Simulation summary

When the Ge_Al defect in wurtzite aluminum nitride (net charge -1 e) is calculated with r2SCAN (remark: such values missed their lab check, which had only other elements), the aluminum 2p initial-state chemical shift in binding energy, referenced to the perfect lattice and averaged over the 3 atoms in the lower-valued of 2 distinct sets lying 3.1 Å from the centre of the defect is -0.67 eV, the aluminum 2p initial-state chemical shift in binding energy, referenced to the perfect lattice and averaged over the 6 atoms in the higher-valued of 2 distinct sets lying 3.1 Å from the centre of the defect is -0.31 eV, the mean initial-state Al 2p binding energy shift of 2 atoms at 3.2 Å from the defect centre, relative to the pristine crystal is -0.49 eV and the Al 2p XPS binding energy shift from the pristine host (initial-state approximation, one atom 4.7 Å away from the defect center) is -0.63 eV. When electron-impact dissociative attachment of Ge(O)H gas forming GeO and H⁻ is calculated with CCSD(T)//ωB97X-D3(BJ) (remark: not checked against measurements), the thermochemical threshold at 0 K is -0.15 eV. When cyclo[CH2CH2CH2CH2CH2CH] adsorbate on the Ru/Si-terminated (110) facet of RuSi (CsCl type) is calculated with RPBE//rev-vdW-DF2 (remark: the same calculation in rev-vdW-DF2 missed its lab check), the E_f (vs. CH4(g), H2(g)) is 6.09 eV. When a Zn atom (neighbours O at 1.86, 1.93 and 1.95 Å; nearest metal Ga at 2.91 Å; 3.51 Å from the defect) at interstitial H (charge +1; as a hydroxyl; nearest metals Ga at 2.4 Å, Ga at 2.5 Å, Ga at 2.5 Å, Ga at 2.7 Å and In at 3.2 Å) in amorphous In-Ga-Zn-O (In:Ga:Zn = 1:3:2) is calculated with HSE06 on r²SCAN geometries (remark: such values missed their lab check; a learned potential made the glass), the QCC C_Q for Zn-67 is 50.3 MHz and the quadrupole asymmetry parameter η is 0.42. When an isolated pair of neutral Mn and Au atoms (lowest electronic state found, the interaction energy over the bare nuclei's repulsion) is calculated with scalar-relativistic r²SCAN (remark: not checked against measurements), the screening function χ at an internuclear separation of 2.2 Å is -0.000185. When the aqueous conversion of [Cu(C6H6O7)(H2O)3] (octahedral, doublet, ligand bound by 1 alcohol OH and 2 carboxyl O, protonated at carboxyl O and coordinated alcohol O) to [Cu(C6H6O7)(H2O)2] (square pyramidal, doublet, ligand bound by 1 alcohol O and 2 carboxyl O, protonated at carboxyl O ×2) (balanced by liquid water; ligand, in any protonation state: citrate) is calculated with LC-ωPBE-D3(BJ)/SMD//B3LYP-D4 with no outer waters (remark: not checked against measurements), the standard ΔG at 25 °C is -4.0 kJ mol⁻¹. We ran r²SCAN+rVV10 on borazine adsorbed on α-cristobalite SiO2(101) with 4.9 single silanols per nm² (molecularly adsorbed at 0.61 per nm²) and found that its closest H···N hydrogen-bonding contact, surface O-H as donor is 2.03 Å and its largest Δd(B-N) on adsorption is 0.013 Å. We ran HSE06 on r²SCAN+rVV10 geometries on Ti-substituted HfO2 (monoclinic, P21/c) with a Ti cation fraction of 9.38% (cell and ions relaxed to zero stress, single Hf29Ti3O64 SQS cell) (remark: not checked against measurements) and found that its calculated band gap (counting any defect levels) is 4.60 eV. We ran RPBE//r²SCAN+rVV10 on the ligand transfer F* + TiCl4 → Cl* + TiFCl3, which hands Cl to a top Al atom (originally bonded to 5 F) on α-AlF3(11-20) (surface area of 1.39 nm² per cell) (remark: r2SCAN+rVV10 missed its lab check on barriers; a higher saddle may lie on the way; a lower path may exist) and found that its transition state energy with respect to the separated reactants is 0.52 eV, its reverse barrier from the adsorbed products is 0.36 eV and its overall barrier height with desorption, max(Ej − Ei) for state j after state i is 0.75 eV. When aqueous [NiCl(OH)(H2O)4] (octahedral, triplet) is calculated with ωB97M-V/SMD//B3LYP-D4 with no outer waters, the Wiberg bond index (WBI) between Ni and Cl is 0.22, the Wiberg bond order of the Ni–hydroxide bond is 0.27 and the nickel–water Wiberg bond order (WBO) is 0.14. We ran rev-vdW-DF2 on the surface dissociation step C2H2(ad) → 2 CH(ad) on molybdenum(110) (remark: not checked against measurements) and found that its reaction energy with each species adsorbed separately is -0.02 eV. We ran optB88-vdW//rev-vdW-DF2 on the reaction Ta(NH)* → Ta* + NH* on N-terminated ε-TaN(10-11) (remark: this method puts whole depositions too far uphill) and found that its reaction energy with each species adsorbed separately is 0.56 eV.